DFT results

According to PET-OMAD-S (machine-learned potential), Ga4As3N (#215) has a volume of 19 Å³/atom. At the DFT-PBE level, an Ag dopant on a Zn site in cubic perovskite KZnF3 (on 1 of 8 sublattice sites) shows an energy of substitution of 4.0 eV. At the DFT-PBEsol level, the (010) surface of Ta2O5 (Pmmn) (13.1 Å film) shows a conduction band minimum below the vacuum level of 4.7 eV. In the lab, Ta2O5 (phase not stated) shows an electron affinity of 3.3 eV. According to HSE06@PBE, a slab model of the (11-20) surface of cesium oxide Cs2O (thickness t ≈ 8 Å) has an ionisation energy of 3.1 eV. According to WC, a neutral Al vacancy in AlBN2 (P-4m2) (64-atom cell) has a total magnetization of the cell of 1 Bohr magnetons and a largest single-site spin moment (m_max) of 0.220 Bohr magnetons. At the PET-MAD-S 1.6 (machine-learned potential) level, the (001) face of In (#139) (11.4 Å thick film) shows an E_surf of 0.4 J/m^2. As measured, In (I4/mmm) has a mean surface energy of 0.63 J/m² (generally measured just below the melting point). At the rev-vdW-DF2 level, the (110) face of half-Heusler HfNiSi (8.1 Å thick film) shows a conduction band minimum below the vacuum level of 4.1 eV. At the DFT-PBE level, the (001) surface of Ni3Al4 (C2/m) (4.6 Å film) shows a workfunction of 4.3 eV. At the DFT-PBEsol level, the (110) face of inverse Heusler Mn2CoAl (4.0 Å thick film) shows a workfunction of 4.3 eV. At the MACE-MPA-0 (machine-learned potential) level, the (10-10) face of zinc telluride ZnTe (#181) (13.5 Å thick film) shows an E_surf of 0.2 J/m^2. As measured, ZnTe (F-43m) has a surface energy of 0.56 J/m² ((110) face, fracture energy, fracture experiments). According to HSE06@PBE, the indium aluminum oxide InAlO3 (#160) has a calculated band-gap energy of 3.9 eV. According to DFT-PBE, a Hg dopant on a Ga site in A15 V3Ga (#223) (x_Hg = 12.5%) (remark: doubtful) has a total magnetization of the cell of 0.006 Bohr magnetons. According to DFT-PBEsol, a Pt dopant on a Ni site in nickel carbide Ni3C (#167) (on 1 of 24 sublattice sites) has an energy of substitution of 0.5 eV. At the DFT-PBEsol level, the (11-20) surface of Al2CS (R3m) (6.8 Å film) shows an E_surf of 1.2 J/m^2. At the DFT-PBEsol level, the lithium silver bromide LiAg2Br3 (#65) shows a volume of 22 Å³/atom. According to RPBE, ScNb3Re2 intermetallic (#44) (remark: doubtful: it includes the strain energy of another functional's geometry) has an E_form of -0.1 eV per atom.